Simulation summary

[PBEsol] α-cristobalite SiO2(101) surface with 4.9 single silanol groups per nm², band of the O-H stretch of OH bonded to Si (one mode per cell) at the reacting site after the step O-SiMe3* + MoO2Cl2 → O-MoO2Cl* + SiMe3Cl (earlier: SiMe3(NMe2) binds at O-H and loses NMe2 as HNMe2), slab model with a cell area of 1.6 nm² (remark: not checked against measurements; the product may have lower forms; rough, from few k-points): infrared intensity (per cell, summed over both in-plane directions) = 5.7 km/mol
[r2SCAN+rVV10//rev-vdW-DF2] elementary step CH3OH* → CH2OH* + H* on the Ru(0001) surface precovered by 1.9 chd nm⁻², 1.59 nm² cell, chd: 1,3-cyclohexadiene (remark: the same calculation in rev-vdW-DF2 missed its lab check on clean surfaces' barriers; any barrier to entering the layer is left out): energy of the transition state relative to the gas-phase reactant = 0.17 eV
[r2SCAN] monoclinic HfO2 (P21/c), vacancy–Ca complex (VO–CaHf), O site (3 × Hf, 2.04–2.14 Å), q = 0: Bader charge of O (one atom 5.1 Å from the defect's centre) = -1.33 e
[HISS] diamond cubic Si, Ga–B complex (GaSi–BSi), net spin moment: 0 μB for charge 0, 1 μB for charge -1 (remark: the spin is unsure; such values missed their lab check): relaxation energy (charge 0, from the geometry of charge -1) = 0.37 eV, Huang Rhys factor (charge 0, from the geometry of charge -1) = 24, effective phonon energy (charge 0, along the 0/-1 configuration coordinate) = 16 meV, relaxation energy (charge -1, from the geometry of charge 0) = 0.44 eV, Huang Rhys factor (charge -1, from the geometry of charge 0) = 24, effective phonon energy (charge -1, along the 0/-1 configuration coordinate) = 18 meV
[r2SCAN ΔSCF] wurtzite GaN (P63mc), In on Ga's site next to Zn on Ga's site, charge -1, atom: In with 4 N at 2.08 to 2.12 Å, part of the defect (remark: such values missed their lab check, which had only other elements): core-level In 3d binding-energy shift (relative to In on Ga's site at charge 0) = -0.48 eV, initial-state part of the In 3d shift (relative to In on Ga's site at charge 0) = -0.47 eV, final-state (screening) part of the In 3d shift (relative to In on Ga's site at charge 0) = -0.01 eV
[r2SCAN+rVV10//rev-vdW-DF2] the reaction HI* → H* + I* on Ir(111) precovered with 1.9 hfac per nm², 1.61 nm² cell, hfac: hexafluoroacetylacetonate (remark: the same calculation in rev-vdW-DF2 missed its lab check on clean surfaces' barriers; any barrier to entering the layer is left out; the saddle is mainly another motion than the bond's breaking): energy of the transition state relative to the gas-phase reactant = -0.91 eV
[DD-PBE0 on HSE06 geometries] monoclinic ZrO2 (P21/c), Ta–La complex (TaZr–LaZr), charge -1, spin 1/2, about C1 symmetry, nucleus: Zr with 7 O at 2.05 to 2.27 Å, 3.41 Å from the atom with the most spin (remark: hardly checked against measurements for such a metal; the isotropic part lacks core polarization): axial ⁹¹Zr hyperfine coupling b (A∥ = a + 2b) = 0.60 MHz
[HSE06 on r2SCAN geometries] indium gallium oxide (amorphous, 1 In per 2 Ga), Ga atom (bonded to 5 O; 3.05 Å from the defect) at an O vacancy holding two H (charge +2; as one H on metal and a hydroxyl; the missing O was bonded to 3 Ga; nearest metals Ga at 2.0 Å, Ga at 2.1 Å, Ga at 2.3 Å, Ga at 2.8 Å and Ga at 3.1 Å) (remark: such values missed their lab check; a learned potential made the glass): quadrupole coupling C_Q of ⁷¹Ga = -11.2 MHz
[DD-PBE0 on HSE06 geometries] alpha-Al2O3 (R-3c), C on O's site next to Hf on Al's site, charge 0, spin 1/2, about C1 symmetry, nucleus: C with 3 Al at 1.91 to 2.01 Å and 1 Hf at 2.05 Å, part of the defect and with the most spin: isotropic ¹³C hyperfine coupling a = 52.7 MHz, axial ¹³C hyperfine coupling b (A∥ = a + 2b) = 65.0 MHz, net spin on the atom (in its Voronoi cell) = 0.747 electrons